Computed values

PBEsol run on trigonal In1 N3 Y2 (P-3m1) finished: electron band mass = 0.42 m₀